r2SCAN+rVV10 run on bare buckled-dimer Si(100)-p(2×2) surface, band of the Si-N stretch of N bonded to two C and Si (mixed with the motion of the slab's own bonds; one mode per cell) at the reacting site after the step Hf(NEtMe)4 → Hf(NEtMe)3* + NEtMe*, computational cell 1.2 nm² in area (remark: the product may have lower forms) finished: d_avg of the bonds involved in the stretching mode = 1.742 Å, bond-parallel Cartesian force constant k∥ between the two bonded atoms = 18.8 eV/Å², fraction of the band's vibrational character from the assigned motion = 40 %
r2SCAN+rVV10 run on OH-terminated α-cristobalite SiO2(101) with 4.9 single Si-OH groups per nm², band of the O-H stretch of hydrogen-bonded OH bonded to Hf and Si (one mode per cell) at the reacting site before the step O-HfCl3* + H2S → O-HfCl2(SH)* + HCl (earlier: HfCl4 binds at O-H and loses Cl as HCl), computational cell 1.6 nm² in area finished: d_avg of the bonds involved in the stretching mode = 0.978 Å, bond-parallel Cartesian force constant k∥ between the two bonded atoms = 42.9 eV/Å², H···O hydrogen bond distance = 2.15 Å